bixbyite In2O3, (Mg_In–Zr_In) defect complex, charge +1, spin 1/2, on the In site with 6 O at a mean 2.18 Å and the In site with 6 O at a mean 2.19 Å, about C1 symmetry, nucleus: In with 6 O at 2.13 to 2.19 Å, 2.19 Å from the atom with the most spin
functional: r2SCAN on HSE06 geometries
indium-115 quadrupole coupling constant eQV_zz/h: -83.9 MHz
Voronoi spin population of the atom: -0.009 electrons